Calculated properties

Task: estimate the r2SCAN+rVV10 result for 5-atom Fe nanocluster on bare Si-Co-Si-terminated CoSi2(111) (lowest flat-lying form) (remark: the flat form isn't level).
Answer: min. d(Fe–Fe), intracluster 2.38 angstrom, closest contact with a surface Si atom 2.28 angstrom, net Bader charge of the cluster 0.83 e, sum of the Hirshfeld spin moments of the cluster atoms 13.1 Bohr magnetons and E_adh (vs. isolated cluster at its as-adsorbed geometry, positive if bound) 17.02 eV

Task: estimate the r2SCAN+rVV10 result for a 6-atom Fe cluster on Pt(111) (lowest heaped or upright form) (remark: includes a change of the slab's own moment).
Answer: min. d(Fe–Fe), intracluster 2.41 angstrom, closest contact with a surface Pt atom 2.43 angstrom, net Bader charge of the cluster 2.67 e, sum of the Hirshfeld spin moments of the cluster atoms 20.5 Bohr magnetons and E_adh (vs. isolated cluster at its as-adsorbed geometry, positive if bound) 15.79 eV

Q: What does r2SCAN+rVV10 give for Fe_6/WC(0001)-W (clean surface, W-terminated) (lowest flat-lying form)?
A: The min. d(Fe–Fe), intracluster is 2.69 angstrom, the closest contact with a surface W atom is 2.50 angstrom, the net Bader charge of the cluster is -0.50 e, the sum of the Hirshfeld spin moments of the cluster atoms is 0.3 Bohr magnetons and the E_adh (vs. isolated cluster at its as-adsorbed geometry, positive if bound) is 18.22 eV.

Task: estimate the r2SCAN+rVV10 result for a 5-atom Fe cluster on monolayer WS2 (lowest heaped or upright form).
Answer: min. d(Fe–Fe), intracluster 2.30 angstrom, closest contact with a surface S atom 2.27 angstrom, net Bader charge of the cluster 1.06 e, sum of the Hirshfeld spin moments of the cluster atoms 15.9 Bohr magnetons and E_adh (vs. isolated cluster at its as-adsorbed geometry, positive if bound) 2.60 eV

Task: estimate the DFT-PBEsol result for the clean RuAl(110) surface with an adsorbed Fe_2 cluster (lowest flat-lying form) (remark: its magnetic state differs between methods).
Answer: min. d(Fe–Fe), intracluster 2.98 angstrom, closest contact with a surface Ru atom 2.31 angstrom, net Bader charge of the cluster 0.11 e, sum of the Hirshfeld spin moments of the cluster atoms 0.0 Bohr magnetons and E_adh (vs. isolated cluster at its as-adsorbed geometry, positive if bound) 8.16 eV